DFT results

crystal & symmetry & case & theory & remark & magnetization M [μ_B/atom] \\
\hline
monoclinic Cr$_{2}$AgS$_{4}$ & C2/m, no. 12 & - & DFT (LDA) & - & 0.72 \\
rhombohedral Co$_{7}$Pt$_{6}$ & R$\bar{3}$m, no. 166 & - & DFT (PBEsol) & - & 1.16 \\
(010) monoclinic TlNi$_{3}$O$_{6}$ surface & C2/m, no. 12 & film 8.4 angstroms in thickness & DFT (PBEsol) & - & 0.10 \\
tetragonal UCuC$_{2}$ & P4/nmm, no. 129 & - & DFT (PBEsol) & - & 0.18 \\
KNaPuCl6 & Cm & - & DFT (PBEsol) & - & 0.44 \\
V2Se3 & Cm & (010) surface, 15.5 Å film & DFT (PBEsol) & - & 0.13 \\
(11$\bar{2}$0) trigonal BaOsFeO$_{6}$ surface & P312, no. 149 & film 7.6 angstroms in thickness & vdW-DF-C09 & - & 0.51 \\
Fe3Pt2Ni & C2/m & - & BLYP & - & 1.62 \\
CrSb3Se4S4 & C2/m & - & vdW-DF-C09 & - & 0.15 \\
trigonal GdYPd$_{6}$In & P3m1, no. 156 & - & DFT (PBEsol) & - & 0.79 \\
YScFe2CGe2 & Cm & (010) surface, 7.7 Å film & DFT (PBEsol) & - & 0.17 \\
(110) B1 PuTe surface & - & film 8.7 angstroms in thickness & DFT (LDA) & - & 2.94 \\
RuCoNi2 & P-6m2 & (11-20) surface, 5.1 Å film & BEEF-vdW & - & 0.84 \\
(111) cubic RhNi$_{3}$ surface & Pm$\bar{3}$m, no. 221 & film 4.1 angstroms in thickness & PBEsol+SOC & - & 0.80 \\
(100) tetragonal NpFe$_{2}$Ge$_{2}$ surface & I4/mmm, no. 139 & film 4.0 angstroms in thickness & DFT (PBEsol) & doubtful & 0.20 \\
LaMn2GeSi & I4mm & (100) surface, 6.0 Å film & DFT (PBEsol) & - & 0.84 \\